Simulation summary

Crystal & Space group & Method & Empirically estimated Vickers hardness [GPa] & Longitudinal wave speed c$_{L}$ in a polycrystal [km/s] & S-wave velocity of the polycrystalline material [km/s] & Debye temperature from elastic constants [K] \\
\hline
Ge$_{7}$C & P$\bar{4}$3m & DFT (r2SCAN) & 9.154 & 5.503 & 3.330 & 405.3 \\